Relaxed structures from a DFT study of these cases:
- interstitial O in Ni5Al3 (Cmmm)
- off-center O on Al's site in Ni5Al3 (Cmmm)
- interstitial O next to a vacancy of Ni in Ni5Al3 (Cmmm)
- off-center O on Ni's site in Ni5Al3 (Cmmm)
- O at a vacancy of Ni near Ni on Al's site in Ni5Al3 (Cmmm)

They can include metastable forms and reference structures, such as a clean host or a free molecule. Learned potentials proposed many of the starting structures, and made any amorphous part.

A periodic cell (Al72Ni119O), relaxed in r2SCAN:
192
Lattice="0 -7.413 -11.1975 0 -7.413 11.1975 -13.1223 -7.413 0" pbc="T T T"
Al -9.814 -12.748 -9.333
Ni -8.041 -11.118 -9.343
Ni -5.099 -11.121 -9.338
Al -3.283 -9.48 -9.335
Ni -1.8 -7.415 -9.343
Ni -11.288 -14.93 -9.24
Ni -8.199 -12.969 -7.462
Ni -9.838 -11.126 -7.464
Al -6.564 -11.12 -7.47
Ni -3.287 -11.121 -7.468
Ni -4.921 -9.266 -7.469
Ni -1.644 -9.268 -7.467
Al -3.278 -7.413 -7.47
Ni -0.004 -7.406 -7.464
Al -9.815 -14.827 -7.435
Ni -11.482 -12.973 -7.35
Ni -11.314 -14.829 -5.59
Ni -8.354 -14.827 -5.586
Al -6.557 -13.182 -5.602
Al -9.822 -12.755 -5.581
Al -3.281 -12.76 -5.595
Ni -11.65 -11.117 -5.59
Ni -8.019 -11.113 -5.594
Ni -5.093 -11.12 -5.601
Ni -1.477 -11.119 -5.603
Al -9.835 -9.482 -5.603
Al -3.286 -9.481 -5.598
Al -6.556 -9.052 -5.598
Al -0.007 -9.05 -5.603
Ni -4.749 -7.413 -5.601
Ni -1.823 -7.419 -5.594
Al -0.019 -5.778 -5.581
Ni -11.485 -16.656 -3.758
Ni -11.479 -9.29 -3.758
Ni -8.195 -16.68 -3.732
Al -9.835 -14.821 -3.734
Ni -6.553 -14.826 -3.731
Ni -11.482 -12.973 -3.733
Ni -8.187 -12.973 -3.727
Ni -4.92 -12.971 -3.73
Ni -1.628 -12.974 -3.725
Ni -9.834 -11.123 -3.733
Al -6.554 -11.116 -3.73
Ni -3.275 -11.122 -3.73
Al -0.01 -11.115 -3.745
Ni -8.199 -9.267 -3.732
Ni -4.921 -9.266 -3.727
Ni -1.643 -9.266 -3.732
Ni -6.566 -7.41 -3.73
Al -3.288 -7.416 -3.73
Ni -0.007 -7.409 -3.733
Ni -4.922 -5.561 -3.73
Ni -1.655 -5.56 -3.727
Al -0.007 -3.711 -3.734
Ni -11.656 -18.473 -1.922
Al -9.84 -16.874 -1.88
Al -6.562 -16.471 -1.866
Ni -11.309 -14.816 -1.871
Ni -8.366 -14.825 -1.867
Ni -4.751 -14.825 -1.865
Al -6.554 -13.183 -1.862
Al -9.837 -12.758 -1.868
Al -3.273 -12.753 -1.866
Ni -11.655 -11.13 -1.871
Ni -8.024 -11.121 -1.867
Ni -5.091 -11.116 -1.863
Ni -1.441 -11.126 -1.854
Al -9.841 -9.493 -1.873
Al -3.271 -9.488 -1.864
Al -6.571 -9.045 -1.864
Al 0 -9.04 -1.873
Ni -8.4 -7.407 -1.854
Ni -4.75 -7.417 -1.863
Ni -1.818 -7.412 -1.867
Al -6.569 -5.779 -1.866
Al -0.005 -5.774 -1.868
Al -3.287 -5.349 -1.862
Ni -1.476 -3.708 -1.867
Al -0.002 -1.658 -1.88
Al -13.055 -20.594 -1.842
Al -13.05 -18.524 -0.014
Ni -9.852 -18.497 -0.044
Ni -11.477 -16.659 -0.013
Ni -8.192 -16.672 -0.001
Ni -4.921 -16.679 -0.003
Al -9.837 -14.822 -0.002
Ni -6.553 -14.821 -0.001
Al -3.27 -14.818 -0.007
Ni -11.482 -12.973 -0.002
Ni -8.198 -12.973 -0.001
Ni -4.91 -12.969 0
Ni -1.603 -12.964 -0.008
Ni -9.839 -11.125 0
Al -6.561 -11.116 0.001
Ni -3.272 -11.119 -0.002
Ni -11.487 -9.286 -0.013
Ni -8.209 -9.265 -0.004
Ni -4.921 -9.266 0.002
Ni -1.633 -9.267 -0.004
Ni -13.112 -7.448 -0.044
Al -9.914 -7.422 -0.014
Ni -6.57 -7.414 -0.002
Al -3.281 -7.417 0.001
Ni -0.003 -7.408 0
Ni -8.238 -5.569 -0.008
Ni -4.932 -5.564 0
Ni -1.644 -5.559 -0.001
Ni -3.289 -3.711 -0.001
Al -0.005 -3.711 -0.002
Ni -1.65 -1.86 -0.001
O -11.482 -20.386 1.159
Ni -1.423 -11.13 1.844
Ni -8.419 -7.402 1.844
Al -9.841 -16.884 1.866
Al -6.558 -16.465 1.862
Ni -11.307 -14.815 1.866
Ni -8.37 -14.826 1.866
Ni -4.742 -14.825 1.86
Al -6.557 -13.186 1.863
Al -0.028 -13.198 1.865
Al -9.837 -12.758 1.867
Al -3.269 -12.749 1.861
Ni -11.657 -11.131 1.866
Ni -8.025 -11.121 1.866
Ni -5.092 -11.115 1.865
Al -9.842 -9.494 1.87
Al -3.266 -9.491 1.863
Al -6.576 -9.042 1.863
Al 0.001 -9.039 1.87
Ni -4.749 -7.417 1.865
Ni -1.816 -7.412 1.866
Al -6.573 -5.784 1.861
Al -0.005 -5.775 1.867
Al -3.285 -5.347 1.863
Ni -1.471 -3.706 1.866
Al -0.001 -1.649 1.866
Ni -11.676 -18.429 1.958
Ni -8.197 -16.678 3.73
Al -9.839 -14.823 3.735
Ni -6.555 -14.824 3.73
Ni -11.482 -12.973 3.734
Ni -8.195 -12.975 3.733
Ni -4.919 -12.971 3.728
Ni -1.643 -12.976 3.735
Ni -9.838 -11.125 3.735
Al -6.559 -11.12 3.731
Ni -3.276 -11.119 3.727
Ni -8.197 -9.271 3.734
Ni -4.921 -9.266 3.726
Ni -1.645 -9.262 3.734
Ni -6.566 -7.414 3.728
Al -3.283 -7.413 3.731
Ni -0.004 -7.407 3.735
Ni -4.923 -5.562 3.728
Ni -1.647 -5.557 3.733
Al -0.002 -3.71 3.735
Ni -11.479 -16.661 3.754
Al -0.026 -11.118 3.763
Ni -11.485 -9.285 3.754
Ni -11.313 -14.823 5.601
Ni -8.365 -14.827 5.595
Al -6.561 -13.186 5.602
Al -9.84 -12.76 5.599
Al -3.285 -12.763 5.596
Ni -11.651 -11.123 5.601
Ni -8.026 -11.123 5.601
Ni -5.093 -11.121 5.597
Ni -1.487 -11.119 5.611
Al -9.836 -9.482 5.603
Al -3.287 -9.476 5.597
Al -6.555 -9.056 5.597
Al -0.006 -9.051 5.603
Ni -4.749 -7.412 5.597
Ni -1.815 -7.41 5.601
Al -0.002 -5.772 5.599
Ni -13.12 -14.831 7.463
Al -9.832 -14.831 7.452
Ni -11.482 -12.973 7.467
Ni -8.214 -12.972 7.473
Ni -9.844 -11.114 7.463
Al -6.561 -11.124 7.468
Ni -3.288 -11.119 7.466
Ni -4.921 -9.266 7.467
Ni -1.646 -9.266 7.466
Al -3.28 -7.409 7.468
Ni -11.308 -14.885 9.276
Ni -8.046 -11.13 9.323
Ni -5.091 -11.12 9.332
Al -3.28 -9.474 9.331
Ni -1.795 -7.402 9.323
Al -9.909 -12.765 9.356
Al -6.572 -11.128 11.19

A periodic cell (Al72Ni119O), relaxed in r2SCAN:
192
Lattice="0 -7.413 -11.1975 0 -7.413 11.1975 -13.1223 -7.413 0" pbc="T T T"
Al -9.865 -12.626 -9.331
Ni -8.011 -11.094 -9.331
Ni -5.09 -11.104 -9.331
Al -3.259 -9.47 -9.331
Ni -1.731 -7.407 -9.331
Al -10.044 -14.812 -7.564
Ni -8.262 -12.993 -7.492
Al -6.57 -11.126 -7.461
Ni -3.265 -11.103 -7.467
Ni -4.921 -9.263 -7.468
Ni -1.594 -9.256 -7.478
Al -3.255 -7.416 -7.476
Ni -13.076 -14.823 -7.447
Ni -11.474 -12.872 -7.406
Ni -9.832 -11.078 -7.441
Ni -8.415 -14.831 -5.691
Ni -11.325 -14.836 -5.608
Al -6.578 -13.193 -5.616
Al -9.842 -12.753 -5.597
Al -3.286 -12.758 -5.594
Ni -11.652 -11.076 -5.569
Ni -8.027 -11.116 -5.594
Ni -5.093 -11.115 -5.604
Ni -1.48 -11.129 -5.586
Al -9.832 -9.463 -5.583
Al -3.273 -9.475 -5.61
Al -0.023 -9.065 -5.572
Al -6.562 -9.049 -5.592
Ni -4.745 -7.413 -5.608
Ni -1.818 -7.408 -5.59
Al 0.001 -5.762 -5.597
Ni -11.476 -16.67 -3.751
Ni -8.204 -16.679 -3.753
Al -9.822 -14.827 -3.763
Ni -11.478 -12.988 -3.752
Ni -8.2 -12.975 -3.751
Ni -6.572 -14.826 -3.744
Ni -4.927 -12.975 -3.734
Ni -1.65 -12.974 -3.726
Ni -9.84 -11.118 -3.728
Al -6.556 -11.12 -3.735
Ni -3.291 -11.121 -3.731
Al -0.011 -11.123 -3.727
Ni -11.476 -9.257 -3.714
Ni -8.204 -9.266 -3.712
Ni -4.921 -9.265 -3.734
Ni -1.657 -9.268 -3.729
Ni -6.572 -7.413 -3.721
Al -3.289 -7.413 -3.736
Ni -0.01 -7.413 -3.738
Ni -4.927 -5.562 -3.731
Ni -1.65 -5.561 -3.739
Al -0.011 -3.71 -3.738
Ni -11.652 -18.489 -1.896
Al -9.832 -16.876 -1.882
Al -6.562 -16.462 -1.873
Ni -11.302 -14.825 -1.884
Ni -8.373 -14.824 -1.877
Ni -4.745 -14.826 -1.857
Al -6.562 -13.189 -1.871
Al 0.001 -13.175 -1.868
Al -9.832 -12.768 -1.878
Al -3.275 -12.763 -1.855
Ni -11.657 -11.175 -1.905
Ni -8.024 -11.125 -1.875
Ni -5.093 -11.125 -1.865
Ni -1.475 -11.116 -1.866
Al -3.288 -9.483 -1.865
Al -6.565 -9.044 -1.86
Al -0.003 -9.042 -1.878
Ni -4.751 -7.41 -1.871
Ni -1.824 -7.416 -1.869
Al -0.007 -5.788 -1.879
Al -3.286 -5.345 -1.871
Ni -1.48 -3.716 -1.879
Al -0.023 -1.652 -1.893
Al -9.845 -9.481 -1.839
Ni -8.415 -7.418 -1.774
Al -6.578 -5.78 -1.849
Ni -11.474 -20.285 -0.059
Ni -11.573 -9.383 -0.101
Ni -9.832 -18.491 -0.024
Ni -11.486 -16.667 -0.007
Ni -8.189 -16.667 -0.004
Ni -4.921 -16.676 0.003
Al -9.84 -14.826 -0.005
Ni -6.555 -14.822 -0.003
Al -3.255 -14.829 0.011
Ni -11.48 -12.982 -0.008
Ni -8.199 -12.978 -0.003
Ni -4.916 -12.978 0.003
Ni -1.601 -12.982 0.019
Ni -9.839 -11.126 -0.013
Al -6.563 -11.125 -0.004
Ni -3.267 -11.132 0.004
Al -0.01 -11.099 -0.01
Ni -8.187 -9.255 0.01
Ni -4.914 -9.279 -0.002
Ni -1.646 -9.261 -0.004
Ni -13.076 -7.41 -0.018
Ni -6.529 -7.404 -0.001
Al -3.293 -7.419 -0.002
Ni -0.002 -7.412 -0.006
Ni -8.262 -5.58 0.027
Ni -1.659 -5.576 -0.006
Ni -4.901 -5.544 -0.003
Al -0.031 -3.751 -0.016
Al -6.57 -3.713 -0.004
Ni -3.265 -3.69 0.002
Ni -1.594 -1.843 0.013
Al -10.044 -7.399 0.099
Al -12.967 -20.661 1.866
Ni -11.681 -18.502 1.866
Al -9.841 -16.887 1.866
Al -6.557 -16.456 1.866
Ni -11.306 -14.825 1.866
Ni -8.374 -14.823 1.866
Ni -4.741 -14.825 1.866
Al -6.561 -13.191 1.866
Al -9.845 -12.753 1.866
Al -3.262 -12.767 1.866
Ni -11.696 -11.139 1.866
Ni -8.015 -11.125 1.866
Ni -5.087 -11.135 1.866
Ni -1.452 -11.129 1.866
Al -9.879 -9.621 1.866
Al -3.274 -9.491 1.866
Al -6.531 -9.074 1.866
Al -13.024 -9.02 1.866
Al -0.008 -9.04 1.866
O -10.195 -7.824 1.866
Ni -8.204 -7.382 1.866
Ni -4.737 -7.413 1.866
Ni -1.823 -7.416 1.866
Al -0.009 -5.79 1.866
Al -6.528 -5.745 1.866
Al -3.28 -5.339 1.866
Ni -1.464 -3.71 1.866
Ni -11.486 -16.667 3.74
Ni -8.189 -16.667 3.737
Al -9.84 -14.826 3.737
Ni -6.555 -14.822 3.736
Ni -11.48 -12.982 3.741
Ni -8.199 -12.978 3.735
Ni -4.916 -12.978 3.729
Ni -1.601 -12.982 3.713
Ni -9.839 -11.126 3.746
Al -6.563 -11.125 3.737
Ni -3.267 -11.132 3.729
Al -0.01 -11.099 3.742
Ni -8.187 -9.255 3.723
Ni -4.914 -9.279 3.734
Ni -1.646 -9.261 3.737
Ni -6.529 -7.404 3.734
Al -3.293 -7.419 3.735
Ni -0.002 -7.412 3.739
Ni -1.659 -5.576 3.738
Ni -4.901 -5.544 3.736
Al -0.031 -3.751 3.749
Ni -11.573 -9.383 3.834
Ni -11.302 -14.825 5.617
Ni -8.373 -14.824 5.61
Al -6.562 -13.189 5.604
Al -9.832 -12.768 5.61
Al -3.275 -12.763 5.587
Ni -11.657 -11.175 5.638
Ni -8.024 -11.125 5.608
Ni -5.093 -11.125 5.598
Ni -1.475 -11.116 5.598
Al -9.845 -9.481 5.572
Al -3.288 -9.483 5.598
Al -6.565 -9.044 5.592
Al -0.003 -9.042 5.611
Ni -4.751 -7.41 5.604
Ni -1.824 -7.416 5.602
Al -0.007 -5.788 5.612
Al -9.822 -14.827 7.495
Ni -11.478 -12.988 7.484
Ni -8.2 -12.975 7.483
Ni -9.84 -11.118 7.46
Al -6.556 -11.12 7.467
Ni -3.291 -11.121 7.463
Ni -4.921 -9.265 7.467
Ni -1.657 -9.268 7.461
Al -3.289 -7.413 7.468
Ni -0.01 -7.413 7.47
Ni -11.325 -14.836 9.34
Al -9.842 -12.753 9.329
Ni -8.027 -11.116 9.326
Ni -5.093 -11.115 9.336
Al -3.273 -9.475 9.342
Ni -1.818 -7.408 9.323

A periodic cell (Al72Ni119O), relaxed in r2SCAN:
192
Lattice="0 -7.413 -11.1975 0 -7.413 11.1975 -13.1223 -7.413 0" pbc="T T T"
Al -9.872 -12.712 -9.342
Ni -8.032 -11.111 -9.336
Ni -5.086 -11.113 -9.33
Al -3.257 -9.474 -9.328
Ni -1.699 -7.428 -9.33
Al -10.058 -14.81 -7.613
Ni -8.258 -12.999 -7.496
Ni -9.833 -11.089 -7.452
Al -6.575 -11.134 -7.469
Ni -3.258 -11.104 -7.469
Ni -4.919 -9.269 -7.471
Ni -1.56 -9.259 -7.496
Al -3.244 -7.42 -7.48
Ni -11.488 -12.862 -7.396
Ni -0.004 -7.367 -7.361
Ni -8.435 -14.829 -5.692
Ni -11.314 -14.82 -5.583
Al -13.119 -13.157 -5.568
Al -6.582 -13.199 -5.619
Al -9.852 -12.758 -5.598
Al -3.295 -12.763 -5.596
Ni -11.655 -11.069 -5.565
Ni -8.03 -11.129 -5.604
Ni -5.094 -11.118 -5.609
Ni -1.493 -11.136 -5.584
Al -9.828 -9.469 -5.591
Al -3.267 -9.474 -5.615
Al -6.555 -9.054 -5.601
Ni -4.739 -7.415 -5.614
Ni -1.833 -7.398 -5.574
Al -0.047 -9.062 -5.54
Ni -11.476 -16.672 -3.737
Ni -8.2 -16.681 -3.744
Al -9.817 -14.826 -3.749
Ni -6.574 -14.826 -3.743
Ni -11.475 -12.979 -3.734
Ni -8.199 -12.973 -3.746
Ni -4.932 -12.975 -3.734
Ni -1.655 -12.976 -3.727
Ni -9.836 -11.119 -3.736
Al -6.558 -11.121 -3.737
Ni -3.295 -11.123 -3.728
Al -0.018 -11.124 -3.724
Ni -11.476 -9.255 -3.723
Ni -8.191 -9.265 -3.733
Ni -4.921 -9.268 -3.735
Ni -1.665 -9.268 -3.718
Ni -6.559 -7.413 -3.729
Al -3.3 -7.411 -3.729
Ni -0.011 -7.409 -3.726
Ni -4.924 -5.556 -3.731
Ni -1.655 -5.556 -3.729
Al -0.017 -3.702 -3.73
Al -13.12 -20.585 -1.877
Ni -11.652 -18.499 -1.89
Al -9.831 -16.884 -1.875
Al -6.559 -16.464 -1.869
Ni -11.304 -14.83 -1.882
Ni -8.367 -14.828 -1.872
Ni -4.743 -14.827 -1.851
Al -6.56 -13.188 -1.868
Al -9.827 -12.77 -1.873
Al -3.281 -12.762 -1.854
Ni -11.648 -11.168 -1.912
Ni -8.026 -11.116 -1.867
Ni -5.1 -11.122 -1.861
Ni -1.477 -11.118 -1.859
Al -9.823 -9.481 -1.884
Al -3.292 -9.484 -1.86
Al -6.574 -9.046 -1.854
Al -0.006 -9.047 -1.873
Ni -4.752 -7.411 -1.862
Ni -1.825 -7.414 -1.867
Al -6.567 -5.775 -1.856
Al -0.005 -5.781 -1.873
Al -3.286 -5.341 -1.863
Ni -1.471 -3.707 -1.858
Al -0.017 -1.645 -1.894
Ni -8.393 -7.405 -1.825
Ni -11.492 -9.342 -0.157
Ni -11.475 -20.32 -0.05
Ni -9.837 -18.507 -0.016
Ni -11.483 -16.671 -0.006
Ni -8.19 -16.675 -0.002
Ni -4.919 -16.676 0.007
Al -9.835 -14.831 -0.006
Ni -6.554 -14.827 0
Al -3.249 -14.828 0.017
Ni -11.48 -13.001 -0.017
Ni -8.193 -12.978 -0.002
Ni -4.919 -12.976 0.007
Ni -1.603 -12.978 0.016
Al -13.103 -11.132 -0.009
Ni -9.847 -11.139 -0.009
Al -6.572 -11.109 0
Ni -3.275 -11.13 0.006
Al 0 -11.107 -0.004
Ni -4.915 -9.269 0.001
Ni -1.648 -9.266 0
Ni -8.257 -9.233 0.024
Ni -6.55 -7.408 0.002
Al -3.283 -7.41 0.002
Ni -0.006 -7.418 -0.006
Ni -8.231 -5.57 0.013
Ni -4.911 -5.551 0.002
Ni -1.642 -5.559 -0.005
Al -6.565 -3.712 0.001
Ni -3.265 -3.69 0.005
Ni -1.584 -1.841 0.023
Al -9.965 -7.396 0.073
Al -9.861 -9.551 1.846
Al -12.904 -8.956 1.844
Al -12.989 -20.642 1.873
Ni -11.664 -18.516 1.87
Al -9.841 -16.889 1.866
Al -6.556 -16.466 1.866
Ni -11.306 -14.828 1.865
Ni -8.367 -14.829 1.865
Ni -4.74 -14.828 1.868
Al -6.558 -13.188 1.865
Al -9.832 -12.771 1.863
Al -3.26 -12.771 1.867
Ni -11.68 -11.21 1.873
Ni -8.026 -11.129 1.863
Ni -5.09 -11.126 1.864
Ni -1.457 -11.126 1.866
Al -3.279 -9.486 1.867
Al -6.558 -9.059 1.857
Al -0.005 -9.045 1.865
Ni -8.331 -7.391 1.859
Ni -4.754 -7.41 1.861
Ni -1.822 -7.418 1.869
Al -6.552 -5.753 1.865
Al -0.015 -5.797 1.863
Al -3.266 -5.333 1.864
Ni -1.442 -3.692 1.852
O -11.152 -8.344 2.406
Ni -11.484 -16.671 3.738
Ni -8.186 -16.672 3.732
Al -9.835 -14.829 3.735
Ni -6.547 -14.827 3.732
Ni -11.475 -12.991 3.742
Ni -8.187 -12.985 3.734
Ni -4.915 -12.974 3.723
Ni -1.613 -12.969 3.721
Ni -9.826 -11.14 3.732
Al -6.572 -11.114 3.728
Ni -3.275 -11.125 3.728
Al -0.013 -11.094 3.743
Ni -4.93 -9.272 3.729
Ni -1.647 -9.259 3.735
Ni -8.226 -9.232 3.693
Ni -6.549 -7.403 3.719
Al -3.299 -7.42 3.73
Ni -0.003 -7.414 3.737
Ni -1.662 -5.58 3.739
Ni -4.906 -5.549 3.728
Al -0.044 -3.769 3.746
Ni -11.593 -9.446 3.935
Ni -11.304 -14.827 5.608
Ni -8.362 -14.826 5.602
Al -6.553 -13.186 5.598
Al -9.828 -12.767 5.603
Al -3.282 -12.756 5.591
Ni -11.655 -11.16 5.64
Ni -8.022 -11.117 5.596
Ni -5.1 -11.119 5.592
Ni -1.478 -11.111 5.602
Al -9.829 -9.482 5.592
Al -3.293 -9.481 5.595
Al -6.58 -9.038 5.586
Al -0.007 -9.04 5.61
Ni -4.756 -7.413 5.601
Ni -1.83 -7.416 5.601
Al -0.008 -5.79 5.61
Al -9.823 -14.822 7.473
Ni -11.48 -12.977 7.467
Ni -8.193 -12.971 7.47
Ni -9.836 -11.119 7.465
Al -6.556 -11.116 7.465
Ni -3.289 -11.114 7.468
Ni -4.925 -9.263 7.465
Ni -1.658 -9.263 7.464
Al -3.295 -7.412 7.469
Ni -0.008 -7.411 7.468
Ni -11.311 -14.82 9.324
Al -9.84 -12.756 9.326
Ni -8.027 -11.122 9.331
Ni -5.091 -11.112 9.337
Al -3.268 -9.472 9.348
Ni -1.82 -7.404 9.321
Ni -13.076 -14.816 11.155

A periodic cell (Al71Ni120O, net moment 0.8 μB), relaxed in r2SCAN:
192
Lattice="0 -7.413 -11.1975 0 -7.413 11.1975 -13.1223 -7.413 0" pbc="T T T"
Al -6.573 -11.128 -11.193
Al -9.922 -12.868 -9.404
Ni -8.069 -11.162 -9.333
Ni -5.079 -11.106 -9.329
Al -3.268 -9.467 -9.329
Ni -1.753 -7.413 -9.325
Al -9.991 -14.826 -7.478
Ni -8.231 -13.007 -7.494
Ni -9.839 -11.146 -7.485
Al -6.579 -11.128 -7.473
Ni -3.265 -11.105 -7.467
Ni -4.93 -9.265 -7.471
Ni -1.607 -9.257 -7.478
Al -3.27 -7.413 -7.471
Ni -13.096 -14.826 -7.433
Ni -11.517 -12.895 -7.383
Ni -8.397 -14.826 -5.652
Ni -11.337 -14.826 -5.583
Al -6.573 -13.192 -5.612
Al -3.286 -12.755 -5.6
Al -9.84 -12.747 -5.596
Ni -11.656 -11.08 -5.566
Ni -8.024 -11.12 -5.596
Ni -5.101 -11.115 -5.607
Ni -1.471 -11.125 -5.596
Al -9.834 -9.488 -5.6
Al -3.276 -9.478 -5.61
Al -6.571 -9.05 -5.599
Al -0.012 -9.064 -5.579
Ni -4.753 -7.413 -5.605
Ni -1.822 -7.413 -5.588
Al -0.012 -5.762 -5.579
Ni -11.476 -16.674 -3.739
Ni -8.203 -16.681 -3.74
Al -9.827 -14.826 -3.747
Ni -6.571 -14.826 -3.736
Ni -11.476 -12.978 -3.739
Ni -8.203 -12.971 -3.74
Ni -4.929 -12.973 -3.732
Ni -1.658 -12.973 -3.739
Ni -9.838 -11.105 -3.716
Al -6.562 -11.118 -3.731
Ni -3.29 -11.12 -3.735
Al -0.008 -11.122 -3.73
Ni -11.472 -9.255 -3.717
Ni -8.207 -9.261 -3.719
Ni -4.919 -9.267 -3.739
Ni -1.65 -9.268 -3.73
Ni -6.563 -7.413 -3.728
Al -3.285 -7.413 -3.735
Ni -0.01 -7.413 -3.725
Ni -4.919 -5.559 -3.739
Ni -1.65 -5.558 -3.73
Al -0.008 -3.704 -3.73
Ni -11.642 -18.511 -1.895
Al -9.835 -16.895 -1.867
Al -13.118 -16.464 -1.87
Al -6.571 -16.469 -1.865
Ni -11.302 -14.826 -1.874
Ni -8.377 -14.826 -1.868
Ni -4.756 -14.826 -1.856
Al -13.118 -13.188 -1.87
Al -6.571 -13.183 -1.865
Al -0.034 -13.173 -1.894
Al -9.835 -12.757 -1.867
Al -3.278 -12.765 -1.857
Ni -11.642 -11.141 -1.895
Ni -8.038 -11.107 -1.868
Ni -5.091 -11.127 -1.863
Ni -1.478 -11.115 -1.867
Al -3.282 -9.482 -1.868
Al -6.545 -9.054 -1.863
Ni -4.735 -7.413 -1.869
Ni -1.813 -7.413 -1.867
Al -6.545 -5.772 -1.863
Al -3.282 -5.344 -1.868
Ni -1.478 -3.711 -1.867
Al -0.034 -1.653 -1.894
Al -9.839 -9.409 -1.804
Ni -8.335 -7.413 -1.833
Ni -11.565 -20.346 -0.087
Ni -11.565 -9.306 -0.087
Ni -9.845 -18.566 -0.001
Al -13.121 -18.526 -0.006
Ni -11.472 -16.688 -0.002
Ni -8.212 -16.691 0.002
Ni -4.93 -16.678 0.007
Ni -13.112 -14.826 -0.001
Al -9.842 -14.826 -0.001
Ni -6.572 -14.826 0.002
Al -3.268 -14.826 0.012
Ni -11.472 -12.964 -0.002
Ni -8.212 -12.961 0.002
Ni -4.93 -12.974 0.007
Ni -1.615 -12.977 0.016
Al -13.121 -11.126 -0.006
Ni -9.845 -11.086 -0.001
Al -6.573 -11.111 0.005
Ni -3.268 -11.134 0.003
Ni -4.892 -9.283 -0.002
Ni -1.636 -9.266 -0.001
Ni -8.162 -9.237 0.009
Ni -9.913 -7.413 -0.025
Ni -6.482 -7.413 -0.004
Al -3.275 -7.413 0.001
Ni -8.162 -5.589 0.009
Ni -1.636 -5.56 -0.001
Ni -4.892 -5.543 -0.002
Ni -3.268 -3.692 0.003
Ni -1.615 -1.849 0.016
Al -9.922 -9.371 1.793
Ni -8.165 -7.413 1.823
Al -13.013 -20.664 1.871
Ni -11.645 -18.57 1.868
Al -9.847 -16.901 1.862
Al -13.112 -16.474 1.865
Al -6.58 -16.478 1.865
Ni -11.308 -14.826 1.864
Ni -8.378 -14.826 1.865
Ni -4.763 -14.826 1.868
Al -13.112 -13.178 1.865
Al -6.58 -13.174 1.865
Al -9.847 -12.751 1.862
Al -3.268 -12.772 1.868
Ni -11.645 -11.082 1.868
Ni -8.069 -11.077 1.864
Ni -5.079 -11.133 1.868
Ni -1.459 -11.13 1.866
Al -3.266 -9.488 1.868
Al -6.506 -9.076 1.867
Al -13.013 -8.989 1.871
O -10.172 -7.413 1.898
Ni -4.716 -7.413 1.872
Ni -1.798 -7.413 1.868
Al -6.506 -5.75 1.867
Al -3.266 -5.338 1.868
Ni -1.459 -3.696 1.866
Ni -11.472 -16.686 3.732
Ni -8.21 -16.687 3.728
Ni -13.111 -14.826 3.732
Al -9.842 -14.826 3.732
Ni -6.571 -14.826 3.729
Ni -11.472 -12.966 3.732
Ni -8.21 -12.965 3.728
Ni -4.93 -12.974 3.726
Ni -1.607 -12.983 3.72
Ni -9.839 -11.093 3.713
Al -6.579 -11.111 3.724
Ni -3.265 -11.134 3.731
Al -0.008 -11.103 3.738
Ni -4.902 -9.28 3.735
Ni -1.638 -9.261 3.735
Ni -8.231 -9.232 3.703
Ni -6.523 -7.413 3.732
Al -3.276 -7.413 3.737
Ni -1.638 -5.565 3.735
Ni -4.902 -5.546 3.735
Al -0.008 -3.723 3.738
Ni -11.517 -9.344 3.814
Al -13.117 -16.456 5.605
Ni -11.294 -14.826 5.61
Ni -8.386 -14.826 5.605
Al -13.117 -13.196 5.605
Al -6.571 -13.189 5.599
Al -9.834 -12.751 5.598
Al -3.276 -12.761 5.587
Ni -11.656 -11.159 5.631
Ni -8.024 -11.119 5.601
Ni -5.101 -11.124 5.591
Ni -1.471 -11.114 5.601
Al -9.84 -9.492 5.602
Al -3.286 -9.484 5.598
Al -6.573 -9.047 5.586
Ni -4.752 -7.413 5.597
Ni -1.816 -7.413 5.603
Al -9.832 -14.826 7.496
Ni -11.472 -12.984 7.48
Ni -8.207 -12.978 7.479
Ni -9.838 -11.134 7.482
Al -6.562 -11.122 7.466
Ni -3.29 -11.119 7.463
Ni -4.929 -9.266 7.465
Ni -1.658 -9.266 7.459
Al -3.297 -7.413 7.464
Ni -0.012 -7.413 7.461
Ni -11.384 -14.826 9.322
Ni -8.038 -11.132 9.329
Ni -5.091 -11.112 9.335
Al -3.278 -9.474 9.341
Ni -1.834 -7.413 9.318
Al -9.839 -12.83 9.393
Ni -0.015 -7.413 11.168
